First-principles data

thermal ALD growth of CoSi on the Co/Si-terminated (100) surface of CoSi from cobalt N,N'-dimethylacetamidinate, Co(Me-amd)2, followed by SiH₂Cl₂, doses: 10 Pa for 2 s then 100 Pa for 10 s, with 5 s purges, Me-amd: N,N'-dimethylacetamidinate by a mean-field microkinetic model on rev-vdW-DF2 (worse than guessing on published processes) (remark: this model missed its lab check; growth from the precursor alone may be false; the precursor already loosens a ligand as it lands; the model has no sink for the precursor's carbon, so any that stays limits growth; some by-products' volatility is assumed; by-products leave only because the model's crowding weakens their binding; unlimited, CVD-like growth from an endless supply of gas, off the film's composition, with solid C favoured; the amount may depend on the film's assumed reach) => net Co growth per cycle at 200 °C 3700 atoms/nm², net Si growth per cycle at 200 °C 7400 atoms/nm²
CoSi₂-on-CoSi₂(111) thermal ALD (Si-terminated starting surface, Co₂(CO)₈ pulse then SiH₂Cl₂ pulse), doses: 10 Pa for 2 s then 100 Pa for 10 s, with 5 s purges by a mean-field microkinetic model on optB88-vdW//rev-vdW-DF2 (worse than guessing on published processes) (remark: this model missed its lab check; growth from the precursor alone may be false; the model has no sink for the precursor's carbon, so any that stays limits growth; some by-products' volatility is assumed; unlimited, CVD-like growth from an endless supply of gas, with solid C favoured) => net Co growth per cycle at 400 °C 14 atoms/nm², net Si growth per cycle at 400 °C 28 atoms/nm²